{"compound": "rutile titanium dioxide", "space_group": "P42/mnm", "system": "silicon substituting for titanium (SiTi)", "method": "r²SCAN with HSE06 band edges + a polaron self-interaction correction", "remark": "a charge may not be stable; may be too deep; the host's gap is unsure; the carriers probably lie mostly on the host's atoms", "transition level above valence band (+2/+1) [eV]": 0.26, "transition level below conduction band (+2/+1) [eV]": 3.11}
{"compound": "the reaction MoOF4(g) + 2/9 (CH3)3CNH2(g) → Mo(s) + 7/9 CF2O(g) + 1/9 CO2(g) + 1/9 N2(g) + 22/9 HF(g)", "method": "ωB97M(2) with measured sublimation enthalpies", "remark": "the same calculation in ωB97M-V missed its lab check", "reaction enthalpy at 298 K [eV]": 2.00}
{"compound": "non-crystalline SiO2 with 4.1 surface OH groups per square nanometer", "system": "HfCl4 adsorbed on a full inhibitor layer of trimethoxy(propyl)silane (bound by Si(nPr)(OMe)3 + H* → SiC5H13O2* + CH4O; 2.8 per nm²), 1.45 nm² of surface per supercell", "method": "transition-state theory on HSE06-D3(BJ)//r²SCAN+rVV10", "remark": "not checked against measurements; one patch of a glass that a learned potential made; the slab has a lower form; with estimated vibrations", "Arrhenius activation energy of molecular desorption (250 °C) [eV]": 0.95, "log10 of the rate constant of molecular desorption in s⁻¹ (150 °C)": 7.7, "log10 of the rate constant of molecular desorption in s⁻¹ (250 °C)": 9.9, "log10 of the rate constant of molecular desorption in s⁻¹ (350 °C)": 11.4}
{"compound": "w-aluminum nitride", "system": "beryllium-carbon pair (BeAl–CN), charge 0, C3v symmetry, atom: the defect's Be, with 3 N as neighbours", "method": "r2SCAN", "single-atom (Einstein) wavenumber (stiffest axis, with all other atoms held) [cm-1]": 634, "single-atom (Einstein) wavenumber (middle axis, with all other atoms held) [cm-1]": 632, "single-atom (Einstein) wavenumber (softest axis, with all other atoms held) [cm-1]": 487}
{"compound": "I in place of one Mo atom 3.1 Å below the Si-terminated tetragonal MoSi2(112) surface", "method": "BEEF-vdW on rescaled rev-vdW-DF2 geometries", "remark": "the same calculation in rev-vdW-DF2 missed its lab check on pure metals; metastable, as a structure with a displaced host atom lies over 1 eV lower", "substitution energy (I taken from gaseous HI minus ½ H2, Mo returned to solid Mo) [eV]": 6.96}
{"compound": "decomposition of the BH adsorbate to B and H adatoms on copper (111)", "method": "RPBE//rev-vdW-DF2", "remark": "not checked against measurements", "reaction energy (each species adsorbed separately) [eV]": 1.09}
{"compound": "bare W(100)", "system": "one impact of a neutral 25 eV He atom, incident along the normal, on a line that passes 1.08 Å from W at the top and 1.44 Å from W 1.5 Å below the top, slab at 0 K, depths below the host's highest atom, negative above it", "method": "r²SCAN molecular dynamics", "remark": "one trajectory, not a mean", "gain in potential energy (at 39.8 fs) [eV]": 1.19, "gain in potential energy (at 81.1 fs) [eV]": 3.24}
{"compound": "elementary step Ta(NH2)Br5* → Ta(NH2)Br4* + Br* on the N-terminated (10-11) surface of ε-phase TaN", "method": "harmonic transition-state theory on optB88-vdW//rev-vdW-DF2", "remark": "the same calculation in rev-vdW-DF2 missed its lab check on barriers; no saddle, as the path falls straight to the products; a reactant or product has no intact minimum; further bonds break past the saddle", "log10 of the forward rate constant in s⁻¹ (200 °C)": 12.0, "log10 of the forward rate constant in s⁻¹ (300 °C)": 12.1, "log10 of the forward rate constant in s⁻¹ (400 °C)": 12.1}
{"compound": "gas-phase protolysis Ir(MeCp)(chd) + HI → Ir(chd)I + MeCpH", "system": "MeCpH: 1-methylcyclopentadiene, chd: 1,3-cyclohexadiene", "method": "transition-state theory with Eckart tunneling on PW6B95-D3(BJ)//ωB97X-D3(BJ)", "remark": "the same calculation in ωB97M-V missed its lab check on rates", "log10 of the rate constant in cm³ molecule⁻¹ s⁻¹ (100 °C, high-pressure limit)": -25.0, "log10 of the rate constant in cm³ molecule⁻¹ s⁻¹ (200 °C, high-pressure limit)": -22.7, "log10 of the rate constant in cm³ molecule⁻¹ s⁻¹ (300 °C, high-pressure limit)": -21.1, "log10 of the rate constant in cm³ molecule⁻¹ s⁻¹ (400 °C, high-pressure limit)": -20.1}
{"compound": "gas-phase dissociative electron attachment e⁻ + GeHMe → GeMe⁻ + H", "method": "ωB97M-V//ωB97X-D3(BJ)", "remark": "not checked against measurements", "thermochemical threshold energy at 0 K [eV]": 2.17}
{"compound": "w-AlN:Sb with Sb at 4.17% of cation sites", "system": "zero stress, one Al46Sb2N48 special quasirandom structure (SQS), single-domain", "method": "r²SCAN+rVV10", "remark": "not checked against measurements", "elastic constant C11 [GPa]": 384, "elastic constant C12 [GPa]": 137, "elastic constant C13 [GPa]": 103, "elastic constant C33 [GPa]": 365, "elastic constant C44 [GPa]": 104}
{"compound": "4H-silicon carbide", "space_group": "P63mc", "system": "diffusion of interstitial tantalum, path: the lowest for long-range travel within one plane, charge 0", "method": "r2SCAN", "remark": "a rival form or path lies close; the supercell may bias an open shell's anisotropy; not checked against measurements", "migration barrier at a hydrostatic volume change of -1.5% [eV]": 2.056, "migration barrier at a hydrostatic volume change of +1.5% [eV]": 1.896, "migration barrier at -2% biaxial strain in the (001) plane [eV]": 2.210, "migration barrier at +2% biaxial strain in the (001) plane [eV]": 1.715, "migration barrier at -1% strain under uniaxial stress along [100] in the most favourable orientation [eV]": 2.021, "migration barrier at +1% strain under uniaxial stress along [100] in the most favourable orientation [eV]": 1.914}
{"compound": "GaAl7N8", "space_group": "Cm", "system": "In on Ga's site, an ordered alloy, with the pure elements as reservoirs", "method": "HSE06", "remark": "not checked against measurements", "formation energy with Fermi level in mid gap [eV]": 1.87, "most stable charge with Fermi level in mid gap [e]": 0.00, "formation energy with Fermi level at valence band top (charge 0) [eV]": 1.87}
{"compound": "Re2N", "space_group": "P63/mmc", "system": "r2SCAN structure", "method": "HSE06", "ballistic conductance per area (across the (0001) plane) [×10¹⁵ S/m²]": 0.546, "ballistic conductance per area (across the (10-10) plane) [×10¹⁵ S/m²]": 0.676, "ballistic conductance per area (across the (11-20) plane) [×10¹⁵ S/m²]": 0.689, "ballistic conductance per area (across the (10-11) plane) [×10¹⁵ S/m²]": 0.691}
{"compound": "the reaction Al(C2H5)2(EtCp)* → Al(C2H5)2* + (EtCp)* on Al-terminated RuAl(100)", "method": "RPBE//rev-vdW-DF2", "remark": "no saddle, and the path may rise further", "energy of the proposed path's top above the adsorbed reactant [eV]": 0.00, "energy of the proposed path's top relative to the gas-phase reactant [eV]": 0.10}
{"compound": "bare a-HfO2", "system": "reaction Hf* + WCl6(g) → [1 W in Hf's place, with 2 Cl adsorbed]* + HfCl4(g) at a top Hf atom (originally bonded to 5 O), periodic surface cell, 1.19 nm² in area", "method": "rev-vdW-DF2//r²SCAN+rVV10", "remark": "not checked against measurements; one patch of a glass that a learned potential made", "reaction energy of the conversion [eV]": -2.99}
{"compound": "reaction 3 RhSi(s) + RhH(PF3)4(g) → 4/3 Rh2P(s) + 4/3 RhP2(s) + 3 SiF4(g) + 1/2 H2(g)", "method": "rev-vdW-DF2", "remark": "this method missed its lab check, putting depositions too far uphill", "electronic reaction energy [eV]": -9.03, "reaction free energy with each gas at 1 bar (200 °C) [eV]": -10.51, "reaction free energy with each gas at 1 bar (300 °C) [eV]": -10.79, "reaction free energy with each gas at 1 bar (400 °C) [eV]": -11.06}
{"compound": "a Si dangling bond (backed by two Si and one O) near the interface of HfO2/SiO2 on Si(001) (model 2)", "system": "0.6 Å into the Si from interface 1, the upper (001) face of Si against SiO2", "method": "HISS", "remark": "one site in one model; the same calculation in HSE06 failed its lab check", "effective correlation energy U (charge 0) [eV]": 1.09}
{"compound": "bare Rh(111)", "system": "C atom (bonded to H and 2 C, and to Rh of the surface; C-C 1.47 to 1.50 Å, C-surface Rh 2.09 Å) of intact adsorbed Ru(EtCp)2, coverage 1.01 per nm²", "method": "RPBE ΔSCF on r²SCAN+rVV10 geometries", "remark": "its lab check passed, but had no case like this; partly dissociated, with a bond stretched by over 18%", "core-level C 1s binding energy (from the Fermi level, calibrated to one measured line) [eV]": 283.66}
{"compound": "gaseous Mo(C2H4)(CO)", "system": "name: carbonyl(ethylene)molybdenum", "method": "CCSD(T)//ωB97X-D3(BJ)", "remark": "not checked against measurements; a ground state's spin is unsure", "vertical ionization energy [eV]": 7.08, "adiabatic ionization energy [eV]": 6.36, "vertical electron affinity [eV]": 0.64, "adiabatic electron affinity [eV]": 1.06, "anion vertical detachment energy [eV]": 1.08}
{"compound": "the reaction Ru(chd)(CO)2* → Ru(chd)(CO)* + CO* on Ru(10-11)", "system": "chd: 1,3-cyclohexadiene", "method": "rev-vdW-DF2", "remark": "this method missed its lab check; no saddle was found on the path", "energy of the proposed path's top above the adsorbed reactant [eV]": 0.21}
{"compound": "Ga vacancy near the interface of Al2O3 on GaN(0001)", "system": "6.1 Å into the GaN from interface 1 (Ga-face (0001) GaN against Al2O3), site bonded to 4 N", "method": "HSE06", "remark": "one site in one model; this method missed its lab check", "vertical level above valence band of GaN (charge -2 to -3) [eV]": 2.94, "relaxation energy after the vertical transition (charge -2 to -3) [eV]": 0.71, "vertical level above valence band of GaN (charge -3 to -2) [eV]": 1.66, "relaxation energy after the vertical transition (charge -3 to -2) [eV]": 0.57, "mass-weighted displacement ΔQ between the charge states (-2/-3) [amu^½ Å]": 2.1}
{"compound": "CaGePt", "space_group": "Pnma", "system": "DFT-r2SCAN optimised structure, b0 < a0 < c0", "method": "r2SCAN", "ballistic conductance per area (across the (001) plane) [×10¹⁵ S/m²]": 0.399, "ballistic conductance per area (across the (100) plane) [×10¹⁵ S/m²]": 0.323, "ballistic conductance per area (across the (010) plane) [×10¹⁵ S/m²]": 0.490, "ballistic conductance per area (across the (110) plane) [×10¹⁵ S/m²]": 0.456, "ballistic conductance per area (across the (101) plane) [×10¹⁵ S/m²]": 0.403, "ballistic conductance per area (across the (011) plane) [×10¹⁵ S/m²]": 0.483}
{"compound": "a parallel bilayer of WS2 in AbA BcB stacking", "system": "at +2% biaxial strain, sites lettered from the bottom, anions in capitals", "method": "r²SCAN+rVV10", "remark": "not checked against measurements", "interlayer spacing between the facing atomic planes [Å]": 3.111, "electrostatic potential step (vacuum above minus below) [mV]": -59.1, "interlayer shear mode of rigid layers [cm-1]": 16.9, "interlayer breathing mode of rigid layers [cm-1]": 29.1, "splitting of the top two valence bands at K [meV]": 66, "mean electrostatic potential at the upper layer's atoms minus the lower's [mV]": -59.0}